Task: estimate the DFT (PBE) result for the (001) surface of AuO2 (I41/amd) (7.1 Å film).
Answer: N(E) within ~0.2 eV of E_F 1.134 states/eV per atom

Task: estimate the DFT (PBEsol) result for the (0 0 1) surface of white tin (Sn) (film 11.1 angstroms in thickness) (remark: doubtful).
Answer: N(E) within ~0.2 eV of E_F 0.448 states/eV per atom